Task: estimate the B3LYP-D4/C-PCM result for the fourth transition state in the aqueous cleavage of the Si-N bond of Si(NHSiH3)3-NH2 (a cluster model of silicon nitride) by water (helped by H3PO4) (3 further explicit waters, etchant at 1 mol/L, associative path; at this point: 2 H transfers).
Answer: Si–N distance to the leaving group 1.978 Å and magnitude of the unstable-mode frequency 583 cm⁻¹

Task: estimate the B3LYP-D4/C-PCM result for the first transition state in the aqueous cleavage of the Si-N bond of Si(NH2)3-NH2 (a cluster model of silicon nitride) by HF with H3O⁺ (3 further explicit waters, etchant at 1 mol/L, its parts already together, associative path; at this point: Si-O forms).
Answer: Si–N distance to the leaving group 1.810 Å, magnitude of the unstable-mode frequency 80 cm⁻¹, forming Si–O bond distance 2.896 Å and ∠(incoming group···central atom–leaving group) 68 deg

Task: estimate the B3LYP-D4/C-PCM result for the third transition state in the aqueous cleavage of the Si-N bond of Si(NH2)2-NH in the ring Si(NH2)2NH(SiH2NH)2 (a cluster model of silicon nitride) by HF with H3O⁺ (3 further explicit waters, etchant at 1 mol/L, its parts already together, associative path; at this point: 2 H transfers).
Answer: Si–N distance to the leaving group 1.797 Å and magnitude of the unstable-mode frequency 607 cm⁻¹

Task: estimate the B3LYP-D4/C-PCM result for the second transition state in the aqueous cleavage of the Si-N bond of Si(NH2)3-NH2 (a cluster model of silicon nitride) by F⁻ (3 further explicit waters, etchant at 1 mol/L, associative path; at this point: H transfer).
Answer: Si–N distance to the leaving group 1.905 Å and magnitude of the unstable-mode frequency 1033 cm⁻¹

Task: estimate the ωB97X-D3(BJ) result for the transition state of the gas-phase reaction Hf(N(CH3)2)3Cp + SiH(NH2)3 → HfH(N(CH3)2)2Cp + Si(NH2)3(N(CH3)2) (singlet path, step 1 of 2; second reactant: a molecular model of a hydride on nitride; surface modeled: silicon nitride).
Answer: Si-N bond distance (bond that forms during the reaction) 2.70 Å and Mayer bond order of the Si–N bond formed in the reaction 0.10

Task: estimate the B3LYP-D4/C-PCM result for the first transition state in the aqueous cleavage of the Si-N bond of Si(CH3)3-NHSiH3 (a cluster model of SiCN) by HF (3 further explicit waters, etchant at 1 mol/L, associative path; at this point: Si-F forms).
Answer: Si–N distance to the leaving group 1.941 Å, magnitude of the unstable-mode frequency 75 cm⁻¹, forming Si–F bond distance 2.635 Å and ∠(incoming group···central atom–leaving group) 178 deg

Task: estimate the B3LYP-D4/C-PCM result for the second intermediate in the aqueous cleavage of the Si-N bond of Si(OH)3-NHSiH3 (a cluster model of silicon nitride) by water (helped by NH3) (3 further explicit waters, etchant at 1 mol/L, associative path; at this point: adduct).
Answer: Si–N distance to the leaving group 1.742 Å

Q: What does B3LYP-D4/C-PCM give for the second intermediate in the aqueous cleavage of the Si-N bond of Si(NH2)3-NHSiH3 (a cluster model of silicon nitride) by H2O2 (keeping its O-O bond) (3 further explicit waters, etchant at 1 mol/L, associative path; at this point: adduct)?
A: The Si–N distance to the leaving group is 2.023 Å, the Si-O bond length (entering group) is 1.698 Å and the ∠(new bond, bond to LG) is 91 deg.

Task: estimate the B3LYP-D4/C-PCM result for the first intermediate (INT1) in the aqueous reaction of HF with Si(NH2)2F-NHSiH3 (silicon nitride cluster model, Si-N scission) (3 further explicit waters, etchant at 1 mol/L, associative path; at this point: adduct).
Answer: Si–N distance to the leaving group 1.725 Å

Q: What does B3LYP-D4/C-PCM give for the sixth transition state in the aqueous cleavage of the Si-N bond of Si(NH2)3-N(SiH3)2 (a cluster model of silicon nitride) by H3PO4 with H3O⁺ (3 further explicit waters, etchant at 1 mol/L, its parts already together, associative path; at this point: Si-N breaks)?
A: The Si–N distance to the leaving group is 2.748 Å and the magnitude of the unstable-mode frequency is 102 cm⁻¹.

Q: What does ωB97X-D3(BJ) give for the reactant complex of the gas-phase ligand exchange SiH3N(CH3)2 + Al(C2H5)3 → SiH3CH2CH3 + Al(N(CH3)2)(C2H5)2 (multiplicity: singlet)?
A: The length of the Si–N bond that is cleaved in the reaction is 1.78 Å, the Mayer bond order of the Si–N bond broken in the reaction is 0.89, the length of the Al–C bond that is cleaved in the reaction is 1.99 Å, the Mayer bond order of the Al–C bond broken in the reaction is 1.01, the Si-C bond distance (bond that forms during the reaction) is 3.33 Å and the Mayer bond order of the Si–C bond formed in the reaction is 0.03.

Q: What does B3LYP-D4/C-PCM give for the sixth transition state in the aqueous cleavage of the Si-N bond of Si(NHSiH3)2(NH2)-NH2 (a cluster model of silicon nitride) by water (helped by H2PO4⁻) (3 further explicit waters, etchant at 1 mol/L, associative path; at this point: Si-N breaks)?
A: The Si–N distance to the leaving group is 2.789 Å and the magnitude of the unstable-mode frequency is 100 cm⁻¹.

Task: estimate the B3LYP-D4/C-PCM result for the second intermediate in the aqueous cleavage of the Si-N bond of Si(OH)3-NHSiH3 (a cluster model of silicon nitride) by water (helped by ethylenediamine) (3 further explicit waters, etchant at 1 mol/L, associative path; at this point: adduct).
Answer: Si–N distance to the leaving group 2.084 Å

Q: What does B3LYP-D4/C-PCM give for the second intermediate in the aqueous cleavage of the Si-N bond of Si(OH)2-NH in the ring Si(OH)2NH(SiH2NH)3 (a cluster model of silicon nitride) by water (helped by H3PO4) (3 further explicit waters, etchant at 1 mol/L, associative path; at this point: adduct)?
A: The Si–N distance to the leaving group is 2.042 Å.

Q: What does B3LYP-D4/C-PCM give for the third intermediate in the aqueous cleavage of the Si-N bond of Si(NH2)F2-NH2 (a cluster model of silicon nitride) by water (helped by H3PO4) (3 further explicit waters, etchant at 1 mol/L, associative path; at this point: adduct)?
A: The Si–N distance to the leaving group is 1.921 Å.

Q: What does B3LYP-D4/C-PCM give for the fourth transition state in the aqueous cleavage of the Si-N bond of Si(NH2)F2-NH2 (a cluster model of silicon nitride) by HF2⁻ (3 further explicit waters, etchant at 1 mol/L, associative path; at this point: Si-N breaks)?
A: The Si–N distance to the leaving group is 2.981 Å and the magnitude of the unstable-mode frequency is 104 cm⁻¹.

Q: What does B3LYP-D4/C-PCM give for the first intermediate in the aqueous cleavage of the Si-N bond of Si(OSiH3)2(OH)-NHSiH3 (a cluster model of silicon oxynitride) by water (3 further explicit waters, in pure water, associative path; at this point: adduct)?
A: The Si–N distance to the leaving group is 1.738 Å.

Task: estimate the ωB97X-D3(BJ) result for the gas-phase reaction Al(CH3)3 + cyclo[NHSiH2NHSiH2] → Al(NHSiH2NHSiH2CH3)(CH3)2 (second reactant: a molecular model of a silazane ring of two Si; surface modeled: silicon nitride) (remark: a structure keeps a stray imaginary mode).
Answer: length of the reacting Si–N bond in the second reactant 1.73 Å, Mayer bond order in reactant 2 of the Si–N bond involved in the reaction 1.05 and Hirshfeld charge of the reacting Si atom in the second reactant 0.42 e

Task: estimate the B3LYP-D4/C-PCM result for the third intermediate in the aqueous cleavage of the Si-N bond of Si(NH2)2F-NHSiH3 (a cluster model of silicon nitride) by F⁻ (3 further explicit waters, etchant at 1 mol/L, associative path; at this point: adduct).
Answer: Si–N distance to the leaving group 1.852 Å, Si-O bond length (entering group) 1.766 Å and ∠(new bond, bond to LG) 175 deg

Q: What does B3LYP-D4/C-PCM give for intermediate 1 for H2SO4-assisted Si-N hydrolysis of Si(NH2)2F-NHSiH3 (Si3N4 cluster model) in water (3 further explicit waters, etchant at 1 mol/L, its parts already together, associative path; at this point: adduct)?
A: The Si–N distance to the leaving group is 1.714 Å, the Si-O bond length (entering group) is 1.708 Å and the ∠(new bond, bond to LG) is 121 deg.

Task: estimate the B3LYP-D4/C-PCM result for the third transition state in the aqueous cleavage of the Si-N bond of SiF3-N(SiH3)2 (a cluster model of silicon nitride) by water (helped by H2SO4) (3 further explicit waters, etchant at 1 mol/L, its parts already together, associative path; at this point: Si-O forms).
Answer: Si–N distance to the leaving group 1.961 Å, magnitude of the unstable-mode frequency 78 cm⁻¹, forming Si–O bond distance 3.016 Å and ∠(incoming group···central atom–leaving group) 86 deg

Task: estimate the B3LYP-D4/C-PCM result for the third transition state in the aqueous cleavage of the Si-N bond of Si(OSi(OH)3)(OH)2-NHSiH3 (a cluster model of nitride with silica on it) by water (3 further explicit waters, in pure water, associative path; at this point: Si-N breaks).
Answer: Si–N distance to the leaving group 2.490 Å and magnitude of the unstable-mode frequency 170 cm⁻¹

Task: estimate the B3LYP-D4/C-PCM result for the first intermediate in the aqueous cleavage of the Si-N bond of Si(OH)3-NHSiH3 (a cluster model of silicon nitride) by F⁻ (1 further explicit water, etchant at 1 mol/L, associative path; at this point: adduct).
Answer: Si–N distance to the leaving group 1.739 Å, Si-F bond length (entering group) 1.788 Å and ∠(new bond, bond to LG) 87 deg

Task: estimate the B3LYP-D4/C-PCM result for the first transition state in the aqueous cleavage of the Si-N bond of Si(OH)F2-NHSiH3 (a cluster model of silicon nitride) by HF with H3O⁺ (3 further explicit waters, etchant at 1 mol/L, its parts already together, associative path; at this point: Si-F forms and 2 H transfers).
Answer: Si–N distance to the leaving group 1.688 Å, magnitude of the unstable-mode frequency 190 cm⁻¹, forming Si–F bond distance 2.265 Å and ∠(incoming group···central atom–leaving group) 81 deg

Task: estimate the B3LYP-D4/C-PCM result for the fifth transition state in the aqueous cleavage of the Si-N bond of Si(NHSiH3)2F-NHSiH3 (a cluster model of silicon nitride) by HF with HCl (3 further explicit waters, etchant at 1 mol/L, its parts already together, associative path; at this point: 2 H transfers).
Answer: Si–N distance to the leaving group 1.970 Å and magnitude of the unstable-mode frequency 686 cm⁻¹

Q: What does B3LYP-D4/C-PCM give for TS3 for H3PO4-assisted Si–N hydrolysis of Si(OH)2F-NHSiH3 (Si3N4 cluster model) in water (3 further explicit waters, etchant at 1 mol/L, associative path; at this point: H transfer)?
A: The Si–N distance to the leaving group is 1.867 Å and the magnitude of the unstable-mode frequency is 539 cm⁻¹.

Q: What does B3LYP-D4/C-PCM give for Si(NHSiH3)(OSiH3)(OH)-NHSiH3 in an aqueous medium (reactant, before attack at the bond written as a dash)?
A: The Si–N distance to the leaving group is 1.708 Å.

Task: estimate the B3LYP-D4/C-PCM result for the first transition state (TS1) for breaking the Si-N bond of the Si3N4 model cluster Si(NH2)3-NH2 with H2F3⁻(aq) (3 further explicit waters, etchant at 1 mol/L, associative path; at this point: Si-F forms).
Answer: Si–N distance to the leaving group 1.854 Å, magnitude of the unstable-mode frequency 149 cm⁻¹, forming Si–F bond distance 2.385 Å and ∠(incoming group···central atom–leaving group) 75 deg

Q: What does ωB97X-D3(BJ) give for the transition state of the gas-phase reaction Si(CH3)3(NHSi(CH3)3) + Si(OH)3(Si(OH)3) → Si(CH3)3(Si(OH)3) + Si(CH3)3(NHSi(OH)3) (singlet path; second reactant: a molecular model of an oxygen vacancy, which is an Si-Si bond; surface modeled: silica)?
A: The forming Si–N bond length is 1.81 Å and the Mayer bond order between the bond-forming Si and N atoms is 0.82.

Q: What does B3LYP-D4/C-PCM give for the first intermediate in the aqueous cleavage of the Si-N bond of Si(OSiH3)3-NHSiH3 (a cluster model of silicon oxynitride) by HF (3 further explicit waters, etchant at 1 mol/L, associative path; at this point: adduct)?
A: The Si–N distance to the leaving group is 1.745 Å, the Si-F bond length (entering group) is 1.768 Å and the ∠(new bond, bond to LG) is 88 deg.

Q: What does B3LYP-D4/C-PCM give for the first intermediate in the aqueous cleavage of the Si-N bond of Si(CH3)(NH2)2-NHSiH3 (a cluster model of SiCN) by water (helped by H3PO4) (3 further explicit waters, etchant at 1 mol/L, associative path; at this point: adduct)?
A: The Si–N distance to the leaving group is 1.763 Å, the Si-O bond length (entering group) is 1.936 Å and the ∠(new bond, bond to LG) is 85 deg.

Task: estimate the B3LYP-D4/C-PCM result for the first transition state in the aqueous cleavage of the Si-N bond of Si(NHSiH3)3-NH2 (a cluster model of silicon nitride) by HF with HCl (3 further explicit waters, etchant at 1 mol/L, its parts already together, associative path; at this point: Si-F forms and H transfer).
Answer: Si–N distance to the leaving group 1.878 Å, magnitude of the unstable-mode frequency 106 cm⁻¹, forming Si–F bond distance 2.427 Å and ∠(incoming group···central atom–leaving group) 172 deg